Calculations on the (101̄0) face of C14 V₂Ta (film thickness 4.4 Å) with r²SCAN yield a density of states within about 0.2 eV of the Fermi level of 1.428 states/eV per atom.

Calculations on the (11-20) surface of Cu3Al4 (space group R3m) (5.5 Å film) with GGA-PBEsol (remark: doubtful: the cells may differ in a second way, such as a distortion that only some of them made, so their differences needn't come from the stated change) yield a density of states within about 0.2 eV of the Fermi level of 0.441 states/eV per atom.

With r2SCAN+SOC, we obtain for the (101̄0) face of zirconium osmium arsenide ZrOsAs (space group P6̄2m) (film thickness 22.7 Å) a density of states within about 0.2 eV of the Fermi level of 0.483 states/eV per atom.

Calculations on intermetallic Mg₃Y₃Pd₂Au (space group P6̄2m) with r2SCAN+SOC yield a density of states within about 0.2 eV of the Fermi level of 0.779 states/eV per atom.

Calculations on the (101) face of intermetallic RhCo₂ (space group P4/nmm) (film thickness 10.0 Å) with GGA-PBEsol yield a density of states within about 0.2 eV of the Fermi level of 1.405 states/eV per atom, a spin polarisation near the Fermi level of -32.47 % and a largest spin moment on one atom of 1.881 μB.

Calculations on the (100) face of intermetallic IrIn₅ (space group I4/mcm) (film thickness 10.6 Å) with optB88-vdW yield a density of states within about 0.2 eV of the Fermi level of 0.469 states/eV per atom.

Calculations on a (110) slab of intermetallic Co₂Pt (≈7-Å-thick layer, film plane {100} in the underlying cubic frame, outermost Co exchanged for Rh) with DFT-LDA yield a density of states within about 0.2 eV of the Fermi level of 1.520 states/eV per atom, a spin polarisation near the Fermi level of -13.95 % and a largest spin moment on one atom of 1.815 μB.

Calculations on intermetallic Ru₂Ir (space group P3̄m1) with v2-sregTM yield a density of states within about 0.2 eV of the Fermi level of 0.859 states/eV per atom.

With MVS, we obtain for the gold antimonide AuSb (space group R3̄m) a density of states within about 0.2 eV of the Fermi level of 0.428 states/eV per atom and a mean Fermi velocity of 9.850 10⁵ m/s.

Calculations on the (100) face of barium copper silicide BaCu₂Si (space group Pmmn) (film thickness 6.2 Å) with r²SCAN yield a density of states within about 0.2 eV of the Fermi level of 0.434 states/eV per atom.

With GGA-PBEsol, we obtain for the (100) face of intermetallic MgLaCu₂Al (space group I4̄m2) (film thickness 6.2 Å) (remark: doubtful) a density of states within about 0.2 eV of the Fermi level of 0.893 states/eV per atom.

With HSE, we obtain for the (112̄0) face of intermetallic PtPdNi₂ (space group R3m) (film thickness 8.0 Å) a density of states within about 0.2 eV of the Fermi level of 0.260 states/eV per atom, a spin polarisation near the Fermi level of -28.29 % and a largest spin moment on one atom of 1.454 μB.